Calculated properties

## MnCr6VTe12 in P312
r²SCAN results
shear modulus: 27 GPa
Young's modulus: 68 GPa

## hexagonal BFeRe₂ in P6₃/mmc
r²SCAN results
shear modulus: 94 GPa
Young's modulus: 250 GPa

## rhombohedral Mn₃O₅Y in R3m
r²SCAN results
shear modulus: 45 GPa
Young's modulus: 123 GPa

## cubic O₄PtS in Im-3m
r²SCAN results
shear modulus: 13 GPa
Young's modulus: 36 GPa